Formula; System; Method; Remark; Result
amorphous 2:2:1 indium-gallium-zinc oxide; "In atom (bonded to 5 O; 3.19 Å from the defect) at interstitial H (charge -1; as a hydroxyl; nearest metals In at 2.5 Å, In at 2.7 Å, Ga at 2.8 Å, In at 2.8 Å and In at 2.9 Å)"; LAK on r2SCAN geometries; "such values missed their lab check, which had only other elements; a learned potential made the glass; metals trap two of the electrons, and in HSE06 such forms are almost never as stable as charge +1"; QCC C_Q for In-115 -67 MHz
amorphous InGaZnO4 with a low mass density of 4.75 g cm⁻³; In atom (bonded to 5 O at 2.11 to 2.29 Å), quenched sample no. 1, free of defects; r2SCAN with semicore states; "such values missed their lab check, which had only other elements; a learned potential made the glass; the sign means little, as η is near 1"; QCC C_Q for In-115 -336 MHz
amorphous In-Ga-O with In:Ga = 3:1; In atom (bonded to 6 O at 2.13 to 2.26 Å), quenched sample no. 2, free of defects; HSE06 on r2SCAN geometries; "such values missed their lab check, which had only other elements; a learned potential made the glass"; QCC C_Q for In-115 -184 MHz
amorphous 4:1:1 indium-gallium-zinc oxide; "In atom (neighbours O at 2.16, 2.18, 2.32, 2.33 and 2.38 Å; H at 1.75 Å; nearest metal In at 3.20 Å; 1.75 Å from the defect) at interstitial H (charge -1; as H on metal; nearest metals In at 1.7 Å, In at 2.1 Å, In at 3.1 Å, Ga at 3.2 Å and Ga at 3.4 Å)"; HSE06 on r2SCAN geometries; "such values missed their lab check, which had only other elements; a learned potential made the glass; usually not the lowest form at this charge"; "QCC C_Q for In-115 -397 MHz; EFG tensor asymmetry 0.57"